Tricarbonyl(cycloheptatriene)molybdenum adsorbed on AlN(0001), with NH2 on three in four of the top Al atoms and NH3 on the rest (1.00 nm² cell) was studied in r2SCAN+rVV10 (remark: the polar slab has an unscreened field), where its minimum adsorbate–surface H–H distance equals 2.16 Å and its q_Bader of the adsorbed molecule equals -0.03 e.
Tricarbonyl(trimethylenemethane)ruthenium adsorbed on a full inhibitor layer of (dimethylamino)dimethyl(octyl)silane (bound by SiMe2(nOct)(NMe2) + H* → SiC10H23* + C2H7N; 0.7 per nm²) on model SiOCH: methylated a-SiO2, 2.8 Si-CH3 nm⁻², 1.4 OH nm⁻² (1.45 nm² supercell) was studied in r2SCAN+rVV10 (remark: one patch of a glass that a learned potential made; the slab may have a lower form), where its minimum adsorbate–surface H–H distance equals 2.19 Å, its height of the precursor Ru atom above the topmost heavy atom of the undisturbed layer equals 2.0 Å and its q_Bader of the adsorbed molecule equals 0.00 e.
Tetrakis(dimethylamido)hafnium adsorbed on a full inhibitor layer of 2,2,6,6-tetramethyl-3,5-heptanedione (enol) (bound by Hthd + NH2* → C11H19O2* + NH3; 1.7 per nm²), less one molecule per cell, on amorphous Si3N4, surface groups: 4.3 NH2/nm² + 4.3 NH/nm² (1.16 nm² supercell) was studied in r2SCAN+rVV10 (remark: one patch of a glass that a learned potential made; the reference layer relaxed to a lower form; the slab has a lower form), where its minimum adsorbate–surface H–H distance equals 2.06 Å, its height of the precursor Hf atom above the topmost heavy atom of the undisturbed layer equals -0.3 Å and its q_Bader of the adsorbed molecule equals 0.00 e.
Within r2SCAN+rVV10, tetrakis(dimethylamido)hafnium adsorbed on a full inhibitor layer of trimethoxy(propyl)silane (bound by Si(nPr)(OMe)3 + H* → SiC5H13O2* + CH4O; 1.6 per nm²) on amorphous Ta2O5 with 4.7 OH per 100 Å² of surface (1.27 nm² supercell) (remark: one patch of a glass that a learned potential made; the slab has a lower form) is found to have a minimum adsorbate–surface H–H distance of 1.90 Å, a height of the precursor Hf atom above the topmost heavy atom of the undisturbed layer of -0.4 Å and a q_Bader of the adsorbed molecule of 0.04 e.
Within r2SCAN+rVV10, butylphosphonic acid adsorbed on H-terminated Si(100)-(2×1), one H per surface dimer atom (1.18 nm² supercell) is found to have a minimum adsorbate–surface H–H distance of 1.70 Å.
Within r2SCAN+rVV10, H2 adsorbed on a full inhibitor layer of diethyl sulfide (bound by Et2S → C2H5S* + C2H5*; 2.6 per nm²) on bare molybdenum(110) (1.54 nm² supercell) (remark: the reference surface relaxed to a lower form) is found to have a minimum adsorbate–surface H–H distance of 2.63 Å and a q_Bader of the adsorbed molecule of 0.00 e.
H2 adsorbed on amorphous Al2O3 with 7.2 OH per nm², carrying the product of Mo(cht)(CO)3 → Mo(cht)(CO)2* + CO (1.11 nm² supercell) was studied in r2SCAN+rVV10 (remark: one patch of a glass that a learned potential made; the slab has a lower form), where its minimum adsorbate–surface H–H distance equals 2.24 Å and its q_Bader of the adsorbed molecule equals 0.00 e.